Computed values

[BEEF-vdW on rev-vdW-DF2 geometries] pristine Ag(111), ordered monolayer of the phosphonic acid C6H2F5O3P (R-PO(OH)2 → RPO3H* + ½ H2, R = pentafluorophenyl) (remark: not checked against measurements; a small difference, which magnifies errors): reaction energy per added molecule (on going from 2.78 to 3.47 per nm², negative if favourable) = -1.1 eV, reaction energy per added molecule (on going from 3.47 to 3.97 per nm², negative if favourable) = -1.5 eV